Calculated properties

Crystal  System  Functional  Remark  Result
chlorine substituting for oxygen in amorphous indium gallium zinc oxide (In:Ga:Zn = 4:2:3)  charge +1, as a chloride ion, with Cl bonded to Ga at 2.40 Å, Ga at 2.58 Å, In at 2.65 Å, In at 2.95 Å  r2SCAN meta-GGA  a learned potential made the glass  highest harmonic vibrational frequency of the defect atoms (host fixed) 295 cm-1; net charge on that Cl (Bader partitioning) -0.67 e
chlorine substituting for oxygen in amorphous indium gallium zinc oxide (In:Ga:Zn = 2:1:1)  charge -1, as a chloride ion, with two electrons trapped near it, with Cl bonded to Ga at 2.52 Å, Zn at 2.52 Å, In at 2.57 Å  r2SCAN meta-GGA  a learned potential made the glass  highest harmonic vibrational frequency of the defect atoms (host fixed) 225 cm-1; net charge on that Cl (Bader partitioning) -0.66 e
fluorine substituting for oxygen in amorphous indium gallium zinc oxide (In:Ga:Zn = 3:2:1)  charge +1, as a fluoride ion, with F bonded to Ga at 1.91 Å, In at 2.14 Å  r2SCAN meta-GGA  a learned potential made the glass  highest harmonic vibrational frequency of the defect atoms (host fixed) 405 cm-1; net charge on that F (Bader partitioning) -0.76 e
interstitial F in amorphous Ga-Zn oxide (Ga:Zn = 1:1)  charge -1, as a fluoride ion, with F bonded to Ga at 1.87 Å, Zn at 2.15 Å  r2SCAN meta-GGA  a learned potential made the glass  highest harmonic vibrational frequency of the defect atoms (host fixed) 460 cm-1; net charge on that F (Bader partitioning) -0.79 e
Cl interstitial in low-density amorphous InGaZnO4 (4.75 g/cm³)  charge -1, as a chloride ion, with Cl bonded to Zn at 2.28 Å, In at 2.83 Å, In at 2.98 Å  r2SCAN meta-GGA  a learned potential made the glass  highest harmonic vibrational frequency of the defect atoms (host fixed) 249 cm-1; net charge on that Cl (Bader partitioning) -0.66 e
one added water molecule (whole or as two hydroxyls) in amorphous In-Zn oxide (In:Zn = 1:3)  charge 0, as two hydroxyls, with O bonded to Zn at 2.01 Å, Zn at 2.04 Å, Zn at 2.06 Å, and O bonded to Zn at 2.04 Å, Zn at 2.08 Å, Zn at 2.09 Å  r2SCAN meta-GGA  a learned potential made the glass  highest harmonic vibrational frequency of the defect atoms (host fixed) 2888 cm-1; avg. Bader charge per atom of that O -1.30 e
chlorine substituting for oxygen in amorphous indium gallium zinc oxide (In:Ga:Zn = 4:1:1)  charge +1, as a chloride ion, with Cl bonded to In at 2.51 Å, In at 2.52 Å, In at 2.64 Å, In at 2.72 Å  r2SCAN meta-GGA  a learned potential made the glass  highest harmonic vibrational frequency of the defect atoms (host fixed) 310 cm-1; net charge on that Cl (Bader partitioning) -0.65 e
interstitial F in amorphous In-Zn-O with an In/Zn atomic ratio of 1/1  charge -1, as a fluoride ion, with F bonded to Zn at 2.04 Å, In at 2.10 Å, Zn at 2.11 Å  r2SCAN meta-GGA  a learned potential made the glass  highest harmonic vibrational frequency of the defect atoms (host fixed) 443 cm-1; net charge on that F (Bader partitioning) -0.80 e
a-In-Ga-Zn-O (In:Ga:Zn = 1:1:4) containing an F_i defect  charge -1, as a fluoride ion, with F bonded to Zn at 1.93 Å, Zn at 2.15 Å  r2SCAN meta-GGA  a learned potential made the glass  highest harmonic vibrational frequency of the defect atoms (host fixed) 368 cm-1; net charge on that F (Bader partitioning) -0.79 e
a-In-Ga-Zn-O (In:Ga:Zn = 3:1:1) containing an O_i defect  charge -2, as an oxide ion, with O bonded to Ga at 2.02 Å, In at 2.08 Å, In at 2.17 Å  r2SCAN meta-GGA  a learned potential made the glass  highest harmonic vibrational frequency of the defect atoms (host fixed) 524 cm-1; net charge on that O (Bader partitioning) -1.28 e
F on O's site in amorphous Ga2O3  charge +1, as a fluoride ion, with F bonded to Ga at 1.98 Å, Ga at 2.03 Å, Ga at 2.11 Å  r2SCAN meta-GGA  a learned potential made the glass  highest harmonic vibrational frequency of the defect atoms (host fixed) 398 cm-1; net charge on that F (Bader partitioning) -0.80 e
fluorine substituting for oxygen in amorphous indium gallium zinc oxide (In:Ga:Zn = 2:1:2)  charge +1, as a fluoride ion, with F bonded to Ga at 1.85 Å, In at 2.26 Å, Zn at 2.49 Å  r2SCAN meta-GGA  a learned potential made the glass  highest harmonic vibrational frequency of the defect atoms (host fixed) 466 cm-1; net charge on that F (Bader partitioning) -0.78 e